SCAN run on AuGaAl intermetallic (space group I-4m2), In_Ga center, biaxial ε∥ = +4.5% on (001), doping level 1/8 finished: density of states within about 0.4 eV of the Fermi level = 0.272 states/eV per atom
SevenNet-0 (machine-learned potential) run on tantalum niobium phosphide TaNb6P7 (space group P-6m2), neutral V_P center (site 4 of 4), 42-site supercell, all Δμ = 0 relative to the elemental phases finished: formation energy = 2.79 eV
r²SCAN run on vanadium rhenium silicide VReSi4 (space group C2/m), (100) face, 7.7 Å slab finished: calculated band gap = 0.00 eV
GW (G₀W₀@PBE) run on AlGa3SSeTe2 (space group P3m1) finished: calculated band gap = 1.11 eV